Computed values

KGd2YO4I2 (P4/mmm) by HSE06 -> calculated bandgap 3.38 eV
Hf6Pd2CuAl3 (R-3m) by r2SCAN -> calculated bandgap 0.00 eV
NaSr3SbO6 (C2/c) by HSE06 -> calculated bandgap 4.35 eV
Ag16ZnIn15Se16S15At (P1) by HSEsol -> calculated bandgap 1.16 eV